{"compound": "Ti3AlO", "space_group": "Cmcm, orthorhombic", "system": "face: (0 1 0)", "method": "r2SCAN meta-GGA", "γ_(010) for the most stable termination [J m⁻²]": 1.72, "work function of the most stable (010) termination [eV]": 3.81}
{"compound": "La4GeTe3", "space_group": "Cmmm, orthorhombic", "system": "face: (0 1 0)", "method": "r2SCAN+rVV10", "γ_(010) for the most stable termination [J m⁻²]": 0.53, "work function of the most stable (010) termination [eV]": 2.84}
{"compound": "YPdGa2", "space_group": "Cmcm, orthorhombic", "system": "face: (0 1 0)", "method": "r2SCAN+rVV10", "γ_(010) for the most stable termination [J m⁻²]": 1.43}
{"compound": "ZrGe2", "space_group": "Cmcm", "system": "face: (0 1 0)", "method": "r2SCAN meta-GGA", "γ_(010) for the most stable termination [J m⁻²]": 1.23, "work function of the most stable (010) termination [eV]": 5.23}